First-principles data

| Formula | System | Theory | Remark | Result |
|---|---|---|---|---|
| rock salt potassium iodide | neutral I monovacancy (V$_\text{I}$), neutral charge state, unpaired electrons: 1 | r2SCAN | this method missed its lab check | formation energy (against half a free I2 molecule) 4.06 eV |
| LiBr | Schottky pair, rock-salt | RPA+ on HSE06's orbitals | - | formation energy (far apart and fully charged) 1.32 eV |